{"formula": "ZrPO4", "sg": "Cm, No. 8", "xc": "r²SCAN + spin-orbit coupling", "VB spin splitting [meV]": 1, "spin splitting of the conduction band [meV]": 3, "conduction-band spin-splitting constant α [eV Å]": 0.08}
{"formula": "ZrSrF6", "sg": "Fm-3m, No. 225", "xc": "r²SCAN + spin-orbit coupling", "VB spin splitting [meV]": 0.00, "VB spin-splitting coefficient α [eV Å]": 0.00, "spin-orbit split-off energy of the conduction band [eV]": 0.10, "spin splitting of the conduction band [meV]": 0.00, "conduction-band spin-splitting constant α [eV Å]": 0.00}
{"formula": "C14H14ClNO2S", "sg": "P-1, No. 2", "xc": "r²SCAN + spin-orbit coupling", "VB spin splitting [meV]": 0.00, "VB spin-splitting coefficient α [eV Å]": 0.00, "spin splitting of the conduction band [meV]": 0.00, "conduction-band spin-splitting constant α [eV Å]": 0.00}
{"formula": "K2Mg2TeO6", "sg": "C2/m", "xc": "r²SCAN + spin-orbit coupling", "VB spin splitting [meV]": 0.00, "VB spin-splitting coefficient α [eV Å]": 0.00, "spin splitting of the conduction band [meV]": 0.00, "conduction-band spin-splitting constant α [eV Å]": 0.00}
{"formula": "CeLiKBr6", "sg": "P-31c, No. 163", "xc": "r²SCAN + spin-orbit coupling", "VB spin splitting [meV]": 0.00, "VB spin-splitting coefficient α [eV Å]": 0.00, "spin splitting of the conduction band [meV]": 0.00, "conduction-band spin-splitting constant α [eV Å]": 0.00}
{"formula": "Li6B4O9", "sg": "P2_1/c, No. 14", "xc": "r²SCAN + spin-orbit coupling", "VB spin splitting [meV]": 0.00, "VB spin-splitting coefficient α [eV Å]": 0.00, "spin splitting of the conduction band [meV]": 0.00, "conduction-band spin-splitting constant α [eV Å]": 0.00}
{"formula": "BiK2RbCl6", "sg": "R3, No. 146", "xc": "r²SCAN + spin-orbit coupling", "VB spin splitting [meV]": 0.00, "spin splitting of the conduction band [meV]": 24, "conduction-band spin-splitting constant α [eV Å]": 0.15}
{"formula": "ZnHg2K3F9", "sg": "P-3m1, No. 164", "xc": "r²SCAN + spin-orbit coupling", "VB spin splitting [meV]": 0.00, "VB spin-splitting coefficient α [eV Å]": 0.00, "spin splitting of the conduction band [meV]": 0.00, "conduction-band spin-splitting constant α [eV Å]": 0.00}
{"formula": "C13H14ClN5", "sg": "P-1, No. 2", "xc": "r²SCAN + spin-orbit coupling", "VB spin splitting [meV]": 0.00, "VB spin-splitting coefficient α [eV Å]": 0.00, "spin splitting of the conduction band [meV]": 0.00, "conduction-band spin-splitting constant α [eV Å]": 0.00}
{"formula": "LiAgSnCl6", "sg": "P-31c", "xc": "r²SCAN + spin-orbit coupling", "VB spin splitting [meV]": 0.00, "VB spin-splitting coefficient α [eV Å]": 0.00, "spin splitting of the conduction band [meV]": 0.00, "conduction-band spin-splitting constant α [eV Å]": 0.00}
{"formula": "MgRb2Br4", "sg": "P2_1/m, No. 11", "xc": "r²SCAN + spin-orbit coupling", "VB spin splitting [meV]": 0.00, "VB spin-splitting coefficient α [eV Å]": 0.00, "spin splitting of the conduction band [meV]": 0.00, "conduction-band spin-splitting constant α [eV Å]": 0.00}
{"formula": "CaCu2F8", "sg": "I422", "xc": "r²SCAN + spin-orbit coupling", "VB spin splitting [meV]": 0.00, "spin splitting of the conduction band [meV]": 0.00}
{"formula": "C24H26Cd2N4O10", "sg": "P-1, No. 2", "xc": "r²SCAN + spin-orbit coupling", "VB spin splitting [meV]": 0.00, "VB spin-splitting coefficient α [eV Å]": 0.00, "spin splitting of the conduction band [meV]": 0.00, "conduction-band spin-splitting constant α [eV Å]": 0.00}
{"formula": "C6H5FN2O2", "sg": "P21/c", "xc": "r²SCAN + spin-orbit coupling", "VB spin splitting [meV]": 0.00, "VB spin-splitting coefficient α [eV Å]": 0.00, "spin splitting of the conduction band [meV]": 0.00, "conduction-band spin-splitting constant α [eV Å]": 0.00}
{"formula": "C5H4N2O3S2", "sg": "P-1, No. 2", "xc": "r²SCAN + spin-orbit coupling", "VB spin splitting [meV]": 0.00, "VB spin-splitting coefficient α [eV Å]": 0.00, "spin splitting of the conduction band [meV]": 0.00, "conduction-band spin-splitting constant α [eV Å]": 0.00}
{"formula": "ordered Cs0.25Rb0.5K0.25I", "sg": "P2/m, No. 10", "xc": "r²SCAN + spin-orbit coupling", "VB spin splitting [meV]": 0.00, "VB spin-splitting coefficient α [eV Å]": 0.00, "spin splitting of the conduction band [meV]": 0.00, "conduction-band spin-splitting constant α [eV Å]": 0.00}
{"formula": "Bi3Zn2Ta3O14", "sg": "R-3m", "xc": "r²SCAN + spin-orbit coupling", "VB spin splitting [meV]": 0.00, "VB spin-splitting coefficient α [eV Å]": 0.00, "spin splitting of the conduction band [meV]": 0.00, "conduction-band spin-splitting constant α [eV Å]": 0.00}
{"formula": "In2Te3O9", "sg": "Pnma, No. 62", "xc": "r²SCAN + spin-orbit coupling", "VB spin splitting [meV]": 0.00, "VB spin-splitting coefficient α [eV Å]": 0.00, "spin splitting of the conduction band [meV]": 0.00, "conduction-band spin-splitting constant α [eV Å]": 0.00}
{"formula": "C8H9N3S", "sg": "P21", "xc": "r²SCAN + spin-orbit coupling", "VB spin splitting [meV]": 0.00, "spin splitting of the conduction band [meV]": 1}
{"formula": "β-AlCuCl4", "xc": "r²SCAN + spin-orbit coupling", "VB spin splitting [meV]": 0.00, "spin splitting of the conduction band [meV]": 0.00}
{"formula": "FrAl(NH2)4", "sg": "P4/n", "xc": "r²SCAN + spin-orbit coupling", "VB spin splitting [meV]": 0.00, "VB spin-splitting coefficient α [eV Å]": 0.00, "spin splitting of the conduction band [meV]": 0.00, "conduction-band spin-splitting constant α [eV Å]": 0.00}
{"formula": "alpha′-CaB2H8", "xc": "r²SCAN + spin-orbit coupling", "VB spin splitting [meV]": 0.00, "spin splitting of the conduction band [meV]": 0.00}
{"formula": "C5H7ClN2O3S", "sg": "P21/c", "xc": "r²SCAN + spin-orbit coupling", "VB spin splitting [meV]": 0.00, "VB spin-splitting coefficient α [eV Å]": 0.00, "spin splitting of the conduction band [meV]": 0.00, "conduction-band spin-splitting constant α [eV Å]": 0.00}
{"formula": "Rb2SrCd2O4", "sg": "C2/m", "xc": "r²SCAN + spin-orbit coupling", "VB spin splitting [meV]": 0.00, "VB spin-splitting coefficient α [eV Å]": 0.00, "spin splitting of the conduction band [meV]": 0.00, "conduction-band spin-splitting constant α [eV Å]": 0.00}
{"formula": "ZrAg3Y3Se8", "sg": "R-3m, No. 166", "xc": "r²SCAN + spin-orbit coupling", "VB spin splitting [meV]": 0.00, "VB spin-splitting coefficient α [eV Å]": 0.00, "spin splitting of the conduction band [meV]": 0.00, "conduction-band spin-splitting constant α [eV Å]": 0.00}
{"formula": "ordered Sr2NBr0.5Cl0.5", "sg": "P2/m, No. 10", "xc": "r²SCAN + spin-orbit coupling", "VB spin splitting [meV]": 0.00, "VB spin-splitting coefficient α [eV Å]": 0.00, "spin splitting of the conduction band [meV]": 0.00, "conduction-band spin-splitting constant α [eV Å]": 0.00}
{"formula": "Na2H2Te", "sg": "C2/c, No. 15", "xc": "r²SCAN + spin-orbit coupling", "VB spin splitting [meV]": 0.00, "VB spin-splitting coefficient α [eV Å]": 0.00, "spin splitting of the conduction band [meV]": 0.00, "conduction-band spin-splitting constant α [eV Å]": 0.00}
{"formula": "CdLi2GeF8", "sg": "Cmmm, No. 65", "xc": "r²SCAN + spin-orbit coupling", "VB spin splitting [meV]": 0.00, "VB spin-splitting coefficient α [eV Å]": 0.00, "spin splitting of the conduction band [meV]": 0.00, "conduction-band spin-splitting constant α [eV Å]": 0.00}
{"formula": "CdSr3Br8", "sg": "C222, No. 21", "xc": "r²SCAN + spin-orbit coupling", "VB spin splitting [meV]": 0.00, "VB spin-splitting coefficient α [eV Å]": 0.09, "spin splitting of the conduction band [meV]": 0.00}
{"formula": "LaAgSn2Te4", "sg": "P2/m", "xc": "r²SCAN + spin-orbit coupling", "VB spin splitting [meV]": 0.00, "VB spin-splitting coefficient α [eV Å]": 0.00, "spin splitting of the conduction band [meV]": 0.00, "conduction-band spin-splitting constant α [eV Å]": 0.00}
{"formula": "NaAgSnCl6", "sg": "P-31c", "xc": "r²SCAN + spin-orbit coupling", "VB spin splitting [meV]": 0.00, "VB spin-splitting coefficient α [eV Å]": 0.00, "spin splitting of the conduction band [meV]": 0.00, "conduction-band spin-splitting constant α [eV Å]": 0.00}
{"formula": "Ni2In-type SrF2", "xc": "r²SCAN + spin-orbit coupling", "VB spin splitting [meV]": 0.00, "VB spin-splitting coefficient α [eV Å]": 0.00, "spin splitting of the conduction band [meV]": 0.00, "conduction-band spin-splitting constant α [eV Å]": 0.00}